formula	space group	case	method	remark	pair interaction energy (negative = attractive) [eV]
Mg7AlPt4	C2	middle pair	GGA-PBEsol	doubtful: the cell, or its vacuum, may be too small for this result	0.036
Nb2Mo16C9	C2/m	close pair	PET-OMat-S (machine-learned potential)	-	0.046
CdIn5Al2Sb8	C2	close pair	GGA-PBEsol	doubtful	0.109
Nb7ReRh8	Fmmm	close pair	HSE	doubtful: it includes the strain energy of another functional's geometry	0.821
Ru2Co2Cu4Al7Cd	I4mm	close pair	GGA-PBEsol	doubtful: the reference from which the result counts may be unsound	-1.073
Y4IrSi7	Cmmm	close pair	optB88-vdW	doubtful: it includes the strain energy of another functional's geometry	2.760
Ni10Ag2ZnSb3	P4mm	middle pair	PET-MAD-S 1.6 (machine-learned potential)	-	-0.905
NaSc7C6	P1	close pair	GGA-PBEsol	doubtful	0.338
Mg4Pd9AuP4	Cm	far pair	optPBE-vdW	doubtful: it includes the strain energy of another functional's geometry	0.673
Rb2Sr4Bi2O9F	Cm	far pair	GGA-PBEsol	doubtful: the cells may differ in a second way, such as a distortion that only some of them made, so their differences needn't come from the stated change	-1.468
Sr8Cu7Pd	P-6m2	far pair	AM05	doubtful: it includes the strain energy of another functional's geometry	0.075
Nb3W9S16Cl2Te6	P3	close pair	HSE06+D3(BJ)	doubtful: it includes the strain energy of another functional's geometry	1.105
Mg2Ga10B3N3P12	P1	close pair	r2SCAN+D4	doubtful: it includes the strain energy of another functional's geometry	1.845
CaNb11Au4	C2	middle pair	PET-OMAD-S (machine-learned potential)	-	-0.114
TiCo7Al8	I4/mmm	close pair	SevenNet-0 (machine-learned potential)	-	-0.129
Ag3CdBi8S15	P1	middle pair	r²SCAN	doubtful: the reference from which the result counts may be unsound	0.752
Ga6Al9As2P10Sb3	C2	middle pair	PET-OMat-S+D3(BJ) (machine-learned potential)	-	0.044
Mg7CuSi4	P-1	close pair	HSE	doubtful: it includes the strain energy of another functional's geometry	-0.066
Cs4LiNi5S8	P1	middle pair	MACE-MPA-0 (machine-learned potential)	-	-0.002
Ta5MoIr6	Amm2	far pair	HSE12+SOC	doubtful: it includes the strain energy of another functional's geometry	0.234
Mg7AgSi4	Cm	far pair	MACE-MPA-0 (machine-learned potential)	-	0.060
Ta2Sn4Pt2PSe15	P3m1	far pair	r²SCAN	doubtful: it includes the strain energy of another functional's geometry	0.360
Ni5SbGe2S8	P-42m	middle pair	GGA-PBEsol	doubtful	-0.008
Si27PC4	P1	middle pair	GFN1-xTB (tight binding)	doubtful: it includes the strain energy of another functional's geometry	0.276
In4Ga4SiP5Sb2	Cm	close pair	r2SCAN+rVV10	doubtful: it includes the strain energy of another functional's geometry	-0.404
Cd5InHg2Zn4S12	P3m1	middle pair	vdW-DF-cx	doubtful: it includes the strain energy of another functional's geometry	0.045
Hf7PdN8	Cm	far pair	HSE12s	doubtful: it includes the strain energy of another functional's geometry	-0.546
In7Al28As12S2Sb21	P1	far pair	PET-OMat-S (machine-learned potential)	-	0.102
Sr3Ca15Bi2Te16	P1	far pair	HSE	doubtful: it includes the strain energy of another functional's geometry	-0.604
In6GaSnP6	P1	close pair	r²SCAN	-	-1.049
Sr4CaB3PN5	Pm	middle pair	r²SCAN	doubtful: the cells may differ in a second way, such as a distortion that only some of them made, so their differences needn't come from the stated change	-1.299
Pd13Pt2Au18	C2	far pair	HSE	doubtful: it includes the strain energy of another functional's geometry	0.040